First-principles data

Within DFT-r2SCAN, Hf3Si5 (P-6m2, hexagonal) is found to have a density of 7.76 g/cm³, an energy above competing phases of 298 meV/atom, a cohesive energy of 5.65 eV/atom and a states at Fermi level of 0.60 per eV per atom.

Within DFT-r2SCAN, Cr2AsP(001) surface (Pmmn, orthorhombic) is found to have a work function of 5.4 eV.

Within r2SCAN+rVV10, Rh2Se3 (Pbcn, orthorhombic) is found to have a net moment of 0.0 μB per atom.

Within DFT-r2SCAN, V8C7 (I41/amd, tetragonal) (no spin) is found to have an energy of formation of -0.6 eV per atom.